r2SCAN+rVV10 gives La2O2Se (space group No. 164) a crystal density of 6.27 g cm⁻³, a decomposition energy (negative if stable) of -113 meV per atom and a cohesive energy of 6.80 eV per atom. DFT (PBEsol) predicts that Li7Ti2Ag6 (space group No. 139) has a ΔHf of -0.1 eV per atom. DFT (r2SCAN) gives Li2PbGeS4 (space group I-42m) a V/N of 21 Å3/atom. DFT (PBE) gives NaEu3O2F3 (space group R3m) a magnetization M of 2.3 μB per atom. DFT (r2SCAN) predicts that Eu2ZrNb2O10 (space group C2/c) (remark: the magnetic order is undecided) has a magnetization M of 0.0 μB per atom. r2SCANh predicts that LiPbGaF6 (space group No. 149) has a calculated minimum direct band gap of 6.59 eV, a calculated E_gap with SO coupling of 5.68 eV, a crystal density of 5.46 g cm⁻³ and a decomposition energy (negative if stable) of -1 meV per atom. hybrid DFT (HSE06) predicts that CsLuS2 (space group No. 122) has a calculated bandgap energy of 4.1 eV. r2SCAN+U gives KAgTiF7 (space group No. 4) a V/N of 15 Å3/atom.